Computed values

At the r2SCAN meta-GGA level, the (3-1-21) surface plane of CHf6N2 [P-31m] shows an E_surf of 2.05 J m⁻².
According to r2SCAN+rVV10, the (10-2) surface plane of BiHgNa3 [P21/m] has an E_surf of 0.40 J m⁻².